crystal & case & functional & remark & surface energy σ (mean of both faces) [J/m2] & ΔE vs. bulk monoclinic (P21/c) [meV per cation] & vacuum-level difference ΔE_vac between the two sides (absolute value) [eV] \\
\hline
vacuum-separated Hf₀.₅Zr₀.₅O₂ (101) slab containing 3 cation planes and constructed from the tetragonal structure (space group P42/nmc) & indexed on a 3.6 × 3.6 × 5.2 Å cell, Hf and Zr in alternate planes, bare & HSE06 on r²SCAN+rVV10 geometries & not checked against measurements; it may have no barrier to the lower form; only metastable & 1.17 & 672.4 & 0.03 \\